Computed values

Fe5Pt4Ni in Pmmm | EAM (force field) | lowest ω_opt(Γ) (< 0 if imaginary) 27.77 1/cm
La2CoCuO6 in R-3 | v2-sregTM | largest local magnetic moment (spin contribution) 0.718 Bohr magnetons